First-principles data

formula  system  functional  remark  Ir 4f7/2 binding energy (referenced to the Fermi level, calibrated to one measured line) [eV]  iridium 4f7/2 core-electron binding energy shift (ΔCEBE) from the same level in the substrate [eV]
clean Ir(111) surface  surface Ir atom (bonded to 9 Ir, and to O of the adsorbate; level with the adsorbate-free surface's top heavy atom) beside intact adsorbed N2O, adsorption density 0.98 nm⁻²  PBEsol ΔSCF on r2SCAN+rVV10 geometries  at best metastable, as a reacted form is lower  60.75  -0.06